Simulation summary

4H-SiC (P63mc), vanadium on the C site, 4H polytype, quasi-cubic (k) C site, charge +3, V relaxed off the site, like an interstitial beside a vacancy by r2SCAN + T-matrix (remark: not checked against measurements; the defect's scattering is probably a little low; a charged defect's resonance can depend on the cell's size) -> minimum resonant phonon-scattering frequency, sharp or broad, from the phase shifts δ(ω) 4.6 THz